DFT results

We ran r2SCAN on Ni on Ga's site at the P core of the perfect 60° dislocation in GaP (F-43m) (Burgers vector 1/2⟨110⟩, line along ⟨110⟩, glide plane (111), core structure: glide set, with a 5/7 ring and a single period, one defect per 15.4 Å of line) (remark: not checked against measurements; includes the potential of a charged line, which depends on the cell) and found that its transition level above the bulk valence band (+1/-1, at the core) is 0.87 eV.
When O on Sb's site at the Al core of the 30° Shockley partial in cubic aluminum antimonide (F-43m) (Burgers vector 1/6⟨112⟩, line along ⟨110⟩, glide plane (111), core structure: glide set, with its core atoms paired along the line, one defect per 17.5 Å of line) is calculated with HSE06 on r2SCAN geometries (remark: not checked against measurements; includes the potential of a charged line, which depends on the cell), the transition level above the bulk valence band (+1/-1, at the core) is 0.94 eV.
When interstitial Na at the threading edge (a-type) dislocation in hexagonal aluminum nitride (P63mc) (Burgers vector 1/3⟨11-20⟩, line along [0001], glide plane (1-100), core structure: 4 ring, one defect per 10.0 Å of line) is calculated with r2SCAN (remark: not checked against measurements), the transition level above the bulk valence band (+1/-1, at the core) is 2.32 eV, the transition level above the bulk valence band (-1/-2, at the core) is 2.90 eV and the transition level above the bulk valence band (+1/-1, in the bulk) is 4.78 eV.
We ran HSE06 on r2SCAN geometries on Ga on P's site at the In core of the 90° Shockley partial in cubic indium phosphide (F-43m) (Burgers vector 1/6⟨112⟩, line along ⟨110⟩, glide plane (111), core structure: glide set, with the double-period reconstruction, one defect per 16.7 Å of line) (remark: not checked against measurements; includes the potential of a charged line, which depends on the cell) and found that its transition level above the bulk valence band (+2/0, at the core) is 0.87 eV.
When Fe on Al's site at the As core of the 90° Shockley partial in cubic aluminum arsenide (F-43m) (Burgers vector 1/6⟨112⟩, line along ⟨110⟩, glide plane (111), core structure: glide set, with the double-period reconstruction, one defect per 16.1 Å of line) is calculated with r2SCAN (remark: not checked against measurements), the transition level above the bulk valence band (0/-1, in the bulk) is 0.98 eV.
We ran r2SCAN on interstitial H at the Si core of the 90° Shockley partial in cubic silicon carbide (F-43m) (Burgers vector 1/6⟨112⟩, line along ⟨110⟩, glide plane (111), core structure: glide set, with the double-period reconstruction, one defect per 12.3 Å of line) (remark: not checked against measurements) and found that its transition level above the bulk valence band (+1/-1, at the core) is 1.67 eV and its transition level above the bulk valence band (+1/-1, in the bulk) is 1.30 eV.
When Ge on Ga's site at the As core of the 30° Shockley partial in cubic gallium arsenide (F-43m) (Burgers vector 1/6⟨112⟩, line along ⟨110⟩, glide plane (111), core structure: glide set, with its core atoms paired along the line, one defect per 16.0 Å of line) is calculated with HSE06 on r2SCAN geometries (remark: not checked against measurements; includes the potential of a charged line, which depends on the cell), the transition level above the bulk valence band (+1/-1, at the core) is 0.69 eV.
When the N vacancy at the threading edge (a-type) dislocation in hexagonal gallium nitride (P63mc) (Burgers vector 1/3⟨11-20⟩, line along [0001], glide plane (1-100), core structure: 8 ring, one defect per 10.4 Å of line) is calculated with r2SCAN (remark: not checked against measurements), the transition level above the bulk valence band (+1/-1, at the core) is 1.24 eV.